antiperovskite Ti3InN was studied in PET-OMat-S (machine-learned potential), where its formation energy from the elements equals -0.89 eV per atom. Within DFT-PBEsol, Hg6S5Se in P3m1 is found to have a lowest Γ-point phonon frequency excluding acoustic modes (imaginary reported as negative) of 16.56 cm⁻¹, a direction-averaged lattice contribution to the thermal conductivity at room temperature of 0.823 W m⁻¹ K⁻¹, a lattice thermal conductivity κ⊥ (normal to c) at room temperature of 0.834 W m⁻¹ K⁻¹, a c-axis lattice thermal conductivity at room temperature of 0.800 W m⁻¹ K⁻¹ and an isotropic average of the lattice thermal conductivity tensor at room temperature in the absence of isotopic disorder of 0.825 W m⁻¹ K⁻¹.